Computed values

Compound & Symmetry & System & Theory & Lowest static phonon frequency in the supercell at 300 K (SCPH, machine-learned potential) [cm-1] & SCPH static frequency of the lowest cell-doubling phonon at 300 K with an MLIP [cm-1] & Lowest static optical phonon frequency at Γ, if that mode is polar (SCPH, ML potential, 300 K) [cm-1] & Degree of anharmonicity at 300 K with zero-point vibrations included (SCPH, ML potential) & Vibrational free energy at 300 K from SCPH with a machine-learned potential [meV/atom] & SCPH stabilisation temperature with a machine-learned force field [K] \\
\hline
BiSn$_{4}$PTe$_{4}$ & C2/m & temperature: 300 & PET-OMat, anharmonic (SCPH), on a structure that the potential relaxed and DFT didn't & 23 & 24 & 32 & 0.36 & -77.8 & 0.0 \\